Calculations on single zirconium adatom on suspended monolayer NbS<sub>2</sub> (1H polytype) without defects (landing site, 48 atoms in the sheet supercell) with rev-vdW-DF2 yield an E<sub>vac</sub> − E<sub>F</sub> on the atom's side of 5.10 eV.